Simulation summary

Cd on Si's site in alpha-quartz SiO2 (P3221) (net spin 1 μB at charge +1 and 0 μB at charge 0) was studied in HSE06 + one-dimensional multiphonon theory (remark: it has rearranged away from the named sites; the same atoms are lower as another defect; other routes probably dominate; such values missed their lab check badly, and real capture can be far faster), where its σp(T = 300 K) for direct multiphonon capture of a hole at a defect of charge 0 equals 9.8e-16 cm², its σp(T = 150 K) for direct multiphonon capture of a hole at a defect of charge 0 equals 1.3e-15 cm², its σp(T = 450 K) for direct multiphonon capture of a hole at a defect of charge 0 equals 8.3e-16 cm², its hole capture coefficient Cp at room temperature by direct multiphonon capture, initial charge state 0 equals 5.6e-09 cm³/s and its activation energy of the hole capture cross section near 300 K for charge state 0 equals -0.01 eV.
Within HISS + one-dimensional multiphonon theory with HSE06 coupling, Sn on Hf's site next to a vacancy of O in monoclinic HfO2 (P21/c) (on the O site with 3 Hf neighbours at a mean 2.08 Å, net spin 0 μB at charge +2 and 1 μB at charge +1, in a metastable form at charge +1) (remark: one charge is never the lowest (negative U); near or past the s-wave limit, so it only shows fast capture; such values missed their lab check badly, and real capture can be far faster) is found to have an electron capture cross section by direct multiphonon emission at room temperature for the defect in charge state +2 of 1.1e-14 cm².
An oxygen-site vacancy (VO) in beta-gallium(III) oxide (at the O site with 3 Ga neighbors (average distance 1.91 Å), spin moment 0 μB in the +2 charge state and 1 μB in the +1 charge state, with the +2 charge state in a metastable structure) was studied in r2SCAN + one-dimensional multiphonon theory with HSE06 coupling (remark: one charge is never the lowest (negative U); one vibration describes it poorly; the host also self-traps holes; the repulsion is overstated; such values missed their lab check badly, and real capture can be far faster), where its σp(T = 300 K) for direct multiphonon capture of a hole at a defect of charge +1 equals 1.3e-22 cm².
Within HSE06 + one-dimensional multiphonon theory, an interstitial boron atom (Bᵢ) in zinc-blende SiGe (alloy with ordered site occupancy, spin-only moment 0 μ_B at charge state +1, 1 μ_B at charge state 0, higher-energy metastable configuration at charge state 0) (remark: one charge is never the lowest (negative U); other routes probably dominate; such values missed their lab check badly, and real capture can be far faster) is found to have a σp(T = 300 K) for direct multiphonon capture of a hole at a defect of charge 0 of 1.3e-23 cm², a σp(T = 450 K) for direct multiphonon capture of a hole at a defect of charge 0 of 1e-21 cm², a hole capture coefficient Cp at room temperature by direct multiphonon capture, initial charge state 0 of 2.2e-16 cm³/s and an activation energy of the hole capture cross section near 300 K for charge state 0 of 0.29 eV.
A carbon–hydrogen defect pair (C_Si–Hᵢ) in beta-silicon nitride (P6₃/m, #176) (spin-polarized, total moment 0 μB at charge state -1 and 1 μB at charge state -2) was studied in HISS + one-dimensional multiphonon theory with HSE06 coupling (remark: it has rearranged away from the named sites; one charge is never the lowest (negative U); one vibration describes it poorly; from an extrapolated curve; such values missed their lab check badly, and real capture can be far faster), where its electron capture cross section by direct multiphonon emission at room temperature for the defect in charge state -1 equals 4.5e-23 cm².
Within DD-r2SCAN + one-dimensional multiphonon theory with HSE06 coupling, a vacancy of O in HfSiO4 (I41/amd) (net spin 0 μB at charge -2 and 1 μB at charge -3) (remark: the spin is unsure; a lower electronic state was found; the repulsion is overstated; such values missed their lab check badly, and real capture can be far faster) is found to have an electron capture cross section by direct multiphonon emission at room temperature for the defect in charge state -2 of 7.2e-23 cm².
A scandium–vacancy defect pair (ScGa–VGa) in wurtzite gallium nitride (P6₃mc, #186) (spin-polarized, total moment 1 μB at charge state -2 and 0 μB at charge state -3) was studied in HISS + one-dimensional multiphonon theory with HSE06 coupling (remark: such values missed their lab check badly, and real capture can be far faster), where its electron capture cross section by direct multiphonon emission at room temperature for the defect in charge state -2 equals 2.5e-21 cm².
Within DD-r2SCAN + one-dimensional multiphonon theory with HSE06 coupling, cadmium at the silicon position (CdSi) in 4H-silicon carbide (P6₃mc, #186) (h configuration on the Si sublattice, M(q = +1) = 3 μ_B, M(q = 0) = 2 μ_B) (remark: other routes probably dominate; depends on where the coupling is taken; such values missed their lab check badly, and real capture can be far faster) is found to have a σp(T = 300 K) for direct multiphonon capture of a hole at a defect of charge 0 of 2.5e-18 cm².
Tellurium at the oxygen position (TeO) in baddeleyite (zirconium dioxide) (at the O site with 4 Zr neighbors (average distance 2.21 Å), spin moment 0 μB in the +6 charge state and 1 μB in the +5 charge state) was studied in HISS + one-dimensional multiphonon theory with HSE06 coupling (remark: it has rearranged away from the named sites; one charge is never the lowest (negative U); an unsure charge correction; one vibration describes it poorly; other routes probably dominate; such values missed their lab check badly, and real capture can be far faster), where its electron capture cross section by direct multiphonon emission at room temperature for the defect in charge state +6 equals 8.1e-22 cm².
Within r2SCAN + one-dimensional multiphonon theory with HSE06 coupling, an oxygen divacancy (VO–VO) in IGZO (P2/m, #10) (ordered-cation model, O site with local environment Ga×1, In×3, mean 2.15 Å, and O site with local environment Ga×1, In×3, mean 2.15 Å, N↑ − N↓ equivalent to 1 μB at q = +3 and 0 μB at q = +2) (remark: one charge is never the lowest (negative U); other routes probably dominate; the repulsion is overstated; depends on where the coupling is taken; such values missed their lab check badly, and real capture can be far faster) is found to have a σp(T = 300 K) for direct multiphonon capture of a hole at a defect of charge +2 of 5.8e-23 cm².
A nitrogen-site vacancy (VN) in 2H-aluminum nitride (spin-polarized, total moment 0 μB at charge state -1 and 1 μB at charge state -2) was studied in HSE06 + one-dimensional multiphonon theory (remark: the spin is unsure; a lower electronic state was found; the carrier changes its orbital on the way; depends on where the coupling is taken; such values missed their lab check badly, and real capture can be far faster), where its electron capture cross section by direct multiphonon emission at room temperature for the defect in charge state -1 equals 1.6e-21 cm², its electron capture cross section by direct multiphonon emission at 150 K for the defect in charge state -1 equals 9.9e-24 cm², its electron capture cross section by direct multiphonon emission at 450 K for the defect in charge state -1 equals 1.5e-20 cm², its direct multiphonon electron capture coefficient at room temperature for the defect in charge state -1 equals 3.5e-14 cm³/s and its thermal activation energy of σn near 300 K, electron capture at q = -1 equals 0.16 eV.
Within r2SCAN + one-dimensional multiphonon theory with HSE06 coupling, iron at the indium position (FeIn) in bixbyite indium(III) oxide (at the In site with 6 O neighbors (average distance 2.18 Å), spin moment 3 μB in the +2 charge state and 4 μB in the +1 charge state, with the +1 charge state in a metastable structure) (remark: a lower electronic state was found; the host also self-traps holes; the repulsion is overstated; such values missed their lab check badly, and real capture can be far faster) is found to have a σp(T = 300 K) for direct multiphonon capture of a hole at a defect of charge +1 of 2.6e-21 cm².
Within HSE06 + one-dimensional multiphonon theory, phosphorus at the aluminum position (PAl) in α-aluminum oxide (spin-polarized, total moment 0 μB at charge state +2 and 1 μB at charge state +1) (remark: one charge is never the lowest (negative U); from an extrapolated curve; near or past the s-wave limit, so it only shows fast capture; such values missed their lab check badly, and real capture can be far faster) is found to have an electron capture cross section by direct multiphonon emission at room temperature for the defect in charge state +2 of 1.8e-12 cm², an electron capture cross section by direct multiphonon emission at 150 K for the defect in charge state +2 of 3.9e-12 cm², an electron capture cross section by direct multiphonon emission at 450 K for the defect in charge state +2 of 1.1e-12 cm², a direct multiphonon electron capture coefficient at room temperature for the defect in charge state +2 of 3.5e-05 cm³/s and a thermal activation energy of σn near 300 K, electron capture at q = +2 of -0.03 eV.
A single vacancy (VC) in carbon (Fd-3m, #227) (spin-polarized, total moment 1 μB at charge state +1 and 0 μB at charge state 0) was studied in HSE06 + one-dimensional multiphonon theory (remark: the spin is unsure; may be a broken-symmetry spin state; other routes probably dominate; such values missed their lab check badly, and real capture can be far faster), where its σp(T = 300 K) for direct multiphonon capture of a hole at a defect of charge 0 equals 1.1e-18 cm², its σp(T = 150 K) for direct multiphonon capture of a hole at a defect of charge 0 equals 1.4e-18 cm², its σp(T = 450 K) for direct multiphonon capture of a hole at a defect of charge 0 equals 1.3e-18 cm², its hole capture coefficient Cp at room temperature by direct multiphonon capture, initial charge state 0 equals 1.7e-11 cm³/s and its activation energy of the hole capture cross section near 300 K for charge state 0 equals 0.00 eV.
Silver at the titanium position (AgTi) in rutile titanium dioxide (total magnetic moment 1 μB for q = 0 and 0 μB for q = -1, metastable configuration at q = 0) was studied in r2SCAN + one-dimensional multiphonon theory with HSE06 coupling (remark: the spin is unsure; the carrier changes its orbital on the way; depends on the cell's size; the host also self-traps holes; other routes probably dominate; such values missed their lab check badly, and real capture can be far faster), where its σp(T = 300 K) for direct multiphonon capture of a hole at a defect of charge -1 equals 3.4e-19 cm².
Within HISS + one-dimensional multiphonon theory with HSE06 coupling, Mn on La's site in hexagonal La2O3 (P-3m1) (net spin 3 μB at charge +1 and 4 μB at charge 0, in a metastable form at charge +1) (remark: one charge is never the lowest (negative U); may be a broken-symmetry spin state; the host also self-traps holes; from an extrapolated curve; such values missed their lab check badly, and real capture can be far faster) is found to have a σp(T = 300 K) for direct multiphonon capture of a hole at a defect of charge 0 of 8.8e-15 cm².